Computed values

- PtAg2Cu3 (space group #160), (11-20) surface, 5.4 Å thick layer: PBEsol surface energy 1.60 J/m2
- AsP (space group R-3m), sheet, 2 layers: vdW-DF3-opt2 E_vac − E_CBM 4.71 eV
- Hf4N5 (space group #87): PBEsol mean density of states in a window of roughly ±0.4 eV centred on E_F 0.176 states/eV per atom
- Fe2CoNi3 (space group #65): r²SCAN+rVV10 mean density of states in a window of roughly ±0.4 eV centred on E_F 0.550 states/eV per atom, spin polarization P close to the Fermi level -53.49 %, maximum local spin moment 3.041 Bohr magnetons
- Pd5NiGeSi2 (space group Amm2), (010) surface, 16.9 Å film: HSE06 (remark: doubtful: it includes the strain energy of another functional's geometry) surface energy 1.47 J/m2
- VPd5 (space group #65), (1 0 0) surface, 3.8 Å thick layer: r²SCAN mean nearest-neighbour (NN) spacing 2.511 Å, film thickness t from the outermost nuclear positions 2.802 Å, minimum interatomic distance 2.442 Å
- BaSi2 (space group #191), K dopant on a Ba site, sublattice concentration 1/12: HSE12 mean density of states in a window of roughly ±0.4 eV centred on E_F 0.414 states/eV per atom
- Y3Si, thin (010)-oriented layer, around 14 Å in thickness: r²SCAN mean density of states in a window of roughly ±0.2 eV centred on E_F 1.100 states/eV per atom
- D022 NbAl3 (space group I4/mmm), Co substituting for Al (site 2 of 2), 1 in 27: SCAN+rVV10 (remark: doubtful: it includes the strain energy of another functional's geometry) energy of substitution 0.99 eV
- BaAg5Ga2 (space group #71), (0 1 0) surface, 7.5 Å thick layer: r²SCAN electron work function 3.53 eV
- 1T-SiTe2 (space group P-3m1), Na substituting for Si, 1 in 9: HSE06 (remark: doubtful: it includes the strain energy of another functional's geometry) energy of substitution 0.16 eV
- BaCdOPo (space group #186), neutral Po vacancy, 32-atom cell, chemical potentials of the pure elements: WC (remark: doubtful: it includes the strain energy of another functional's geometry) formation energy E_f 1.59 eV
- ZrTiCSe (space group P-6m2), neutral Zr interstitial, 32-atom cell, from the pure elements: r²SCAN formation energy E_f 8.60 eV
- Co2NiAg (space group #99), (1 1 0) surface, 3.7 Å thick layer: r²SCAN net spin moment 1.20 Bohr magnetons per atom
- LaIr4B4 (space group #86), (0 0 1) surface, 4.0 Å thick layer: r²SCAN mean nearest-neighbour (NN) spacing 2.131 Å, film thickness t from the outermost nuclear positions 2.382 Å, minimum interatomic distance 2.013 Å
- HfZr4Se7Te3 (space group #156), Br dopant on a Se site (site 7 of 7), sublattice concentration 1/21: HSE06+D3(BJ) mean density of states in a window of roughly ±0.4 eV centred on E_F 0.209 states/eV per atom
- LaZnSn (space group P63/mmc), Ba substituting for La (site 1 of 2), 1 in 12: PBEsol mean density of states in a window of roughly ±0.4 eV centred on E_F 0.236 states/eV per atom
- ZrIn2Al (space group #139), (1 0 0) surface, 4.1 Å thick layer: r²SCAN+D3(BJ) (remark: doubtful) mean density of states in a window of roughly ±0.2 eV centred on E_F 0.766 states/eV per atom
- Ti2NbVPt12 (space group #139): mBEEF (remark: doubtful: the cell isn't fully relaxed) enthalpy of formation -0.82 eV atom⁻¹
- Ru3Ni2Cu (space group #5): PBEsol mean density of states in a window of roughly ±0.4 eV centred on E_F 1.263 states/eV per atom
- Sc6WSb2 (space group #189), (10-10) surface, 6.5 Å thick layer: HSE06 (remark: doubtful: it includes the strain energy of another functional's geometry) surface energy 0.99 J/m2
- Ti5Se4 (space group I4/m), Pt substituting for Ti (12-fold site), 1 in 15: MACE-MPA-0 (machine-learned potential) energy of substitution 0.15 eV
- BiInSe3 (space group #62), (0 1 0) surface, 6.1 Å thick layer: HSE12s (remark: doubtful: the step to a band edge, which was taken from another method's bands, may not hold here) valence band maximum below the vacuum level 6.03 eV
- Y7CoIrTe2 (space group Cm): r²SCAN average volume per atom 26.7 Å^3/atom